Simulation summary

Within rVV10, a (010) film of Ca2PdCd (about 8 Å thick (on the ordered crystal's own axes), with Ba for the outermost Ca) is found to have a calculated VBM–CBM gap of 0.0 eV. Within HSE06, the (0 0 1) facet of LiGaO₂ (space group I4₁/amd, No. 141) (d_slab = 8.5 Å) is found to have a calculated VBM–CBM gap of 3.2 eV. When bulk LiGaO2 (orthorhombic, Pna21) is measured, the band gap is 5.6 eV.